Calculated properties

rev-vdW-DF2 predicts that CHCHCHCHCCHC* on Ni(111) has a nearest surface Ni distance from adsorbate C of 1.81 Å and a longest C-C bond length in the adsorbate of 1.44 Å.